Simulation summary

Within r²SCAN, monoclinic Nd$_{2}$HgO$_{4}$ (311) (C2/m, monoclinic) (NdO termination above O) (remark: 4f levels left out) is found to have a computed band gap at the surface of 2.53 eV.